Mn2Ga2Si (P-3m1, no. 164) (-3% biaxial strain in the (0001) plane, other dimensions held) was studied in PBEsol+DMFT, where its largest persistent d-electron local moment in the paramagnet equals 1.200 Bohr magnetons, its maximum instantaneous local moment of a d shell equals 2.203 Bohr magnetons and its quasiparticle mass enhancement equals 2.588.
HfTaGe (I4/mmm, no. 139) was studied in hybrid DFT (HSE06), where its DOS near EF (about ±0.2 eV) equals 0.324 states/eV per atom, its isotropic shear modulus μ (Hill approximation) equals 79.32 GPa, its E_VRH equals 205.8 GPa, its c11 equals 220.2 GPa, its c12 equals 174.6 GPa and its c13 equals 101.0 GPa.
Fe6PtPd (C2/m) (C2/m order) was studied in DFT (r2SCAN) (remark: doubtful: it relaxed to a cell whose proportions differ from the given one's by over 8%), where its enthalpy of formation equals -0.08 eV atom⁻¹.
Within DFT (r2SCAN), ZnInGeAs3 (Cm) (+1.5% biaxial strain in the (001) plane) is found to have a volume of 24.9 Å^3/atom.
Fe7Co3 (P3m1, no. 156) was studied in DFT (LDA) (remark: doubtful: it includes the strain energy of another functional's geometry), where its enthalpy of formation equals 0.24 eV atom⁻¹.
Within r2SCAN+D3(BJ)-ATM, Cu4Si (I4/m) is found to have a DOS near EF (about ±0.2 eV) of 0.244 states/eV per atom.
Zr2Zn3Al3 (Pmmm) was studied in DFT (r2SCAN), where its enthalpy of formation equals -0.49 eV atom⁻¹.
Within DFT-PBEsol, MnRhAgSn (F-43m, no. 216) (remark: without LO-TO splitting) is found to have a maximum zone-center phonon frequency (no LO-TO splitting) of 184 cm⁻¹.
Co2CrGaO6 (R3, no. 146) was studied in vdW-DF-C09, where its largest atomic spin magnetic moment equals 2.501 Bohr magnetons.
Within PET-MAD-S 1.6 (machine-learned potential), RbLiZrF6 (P312, no. 149) is found to have a bulk modulus B of 28 GPa.
Within hybrid DFT (HSE06), CsCl-type cobalt monoaluminide is found to have a calculated band gap Eg of 0.00 eV. Experiment gives it a band gap of 0 eV (metallic, no gap).
AgPS2 (P4mm) was studied in GAM, where its enthalpy of formation equals 0.17 eV atom⁻¹.
Within r2SCAN+D3(BJ), 2H-niobium(IV) sulfide (+0.75% uniaxial strain along [1-100]) is found to have a volume of 19.2 Å^3/atom.
AlMnPd6 (P4/mmm, no. 123) was studied in DFT-PBEsol, where its vt (polycrystal) equals 2.435 km s⁻¹ and its θD from elastic constants equals 336.2 K.
Mn2Fe3Pt2Ni3 (P4/mmm, no. 123) was studied in DFT-PBEsol (remark: not the ground state; without LO-TO splitting), where its maximum zone-center phonon frequency (no LO-TO splitting) equals 282 cm⁻¹.
Ag2NiAu (P4/mmm, no. 123) (at 1.5 GPa) was studied in EAM (force field), where its volume equals 15.5 Å^3/atom.
Within DFT-PBEsol, KBrI6 (R-3m, no. 166) (remark: doubtful) is found to have a 589 nm extinction coefficient of 2.405.
Ca2MoO5 (C2, no. 5) was studied in optB88-vdW, where its calculated Eg (direct) equals 3.089 eV.
Li2Ba2BiSb (Imma, no. 74) (-1% biaxial strain in the (001) plane) was studied in MACE-MPA-0 (machine-learned potential), where its volume equals 31.6 Å^3/atom.
Within hybrid DFT (HSE06), Ir4Rh4Zn4Al3Ge (P-42m, no. 111) is found to have a calculated band gap Eg of 0.00 eV.
C6H8Cl2N2Pd (P2/c, no. 13) was studied in rMS-RPBEl, where its mh* (harmonic average over directions) equals 1.096 mₑ.
Within hybrid DFT (HSE06), HfTiZr4Ga4 (P4/m, no. 83) is found to have a net spin moment of 0.42 Bohr magnetons per atom.
Ba3Ta2CrO9 (P-3m1, no. 164) was studied in MN12-SX, where its largest atomic spin magnetic moment equals 2.813 Bohr magnetons.
Within DFT-PBEsol, K2PdSe2 (Cmc21) is found to have an enthalpy of formation of -0.88 eV atom⁻¹.
CoSe (I4/m) was studied in DFT-PBEsol, where its calculated band gap Eg equals 0.00 eV.
Within DFT (r2SCAN), AgBi2F8 (C2/m, no. 12) (at 5 GPa) is found to have an a-axis lattice constant of 14.03 Å, a b-axis length of 3.662 Å, a c-axis lattice parameter of 5.691 Å, a crystal density of 8.185 g/cm^3, an average nearest-neighbor distance of 2.286 Å and a shortest F–neighbor distance in the first coordination shell of 2.204 Å.
Within HSEsol, Zn2Sc3AlO8 (R-3m, no. 166) is found to have a calculated band gap Eg of 4.93 eV.
NaSn2Te3 (Immm) was studied in DFT (LDA) (remark: doubtful: it includes the strain energy of another functional's geometry), where its enthalpy of formation equals -0.44 eV atom⁻¹.
Within hybrid DFT (HSE06), FePd4Au (Pmmm, no. 47) (spins 90° spiral) is found to have a calculated band gap Eg of 0.00 eV.
In4PAsSb2 (Aem2, no. 39) (at 1 GPa) was studied in DFT-PBEsol, where its volume equals 29.9 Å^3/atom.
Ce2NOCl (P3m1, no. 156) (P3m1 order with 100% unlike pairs) was studied in DFT-PBEsol, where its volume equals 18.6 Å^3/atom.
Mo2RhNi5 (Amm2) was studied in DFT (r2SCAN), where its crystal density equals 10.14 g/cm^3, its average nearest-neighbor distance equals 2.513 Å, its a-axis lattice constant equals 4.262 Å, its b-axis length equals 5.125 Å, its c-axis lattice parameter equals 8.824 Å and its avg. NN distance at the Ni site (12 neighbors) equals 2.571 Å.